Calculations on the reaction Ru(tmm)(CO)3 → Ru(tmm)(CO)2* + CO* (Ru(tmm)(CO)3 = tricarbonyl(trimethylenemethane)ruthenium) at a full inhibitor layer of benzaldehyde (bound by benzaldehyde → benzaldehyde*; 2.2 per nm²), less one molecule per cell, on clean (100)-oriented TiN surface (in-plane cell area 1.78 nm²) with rev-vdW-DF2//r2SCAN+rVV10 (remark: not checked against measurements) yield a ΔE<sub>rxn</sub> (separated reactants → adsorbed products) of -0.38 eV.
With optB88-vdW//r2SCAN+rVV10, we obtain for the reaction F* + MoO2Cl2 → MoO2FCl2* (bound by one of its O in the place of that F) on F-terminated amorphous HfO<sub>2</sub> (6.7 F nm⁻²) (in-plane cell area 1.19 nm²) (remark: not checked against measurements; one patch of a glass that a learned potential made; the slab has a lower form) a ΔE<sub>rxn</sub> (separated reactants → adsorbed products) of -0.84 eV.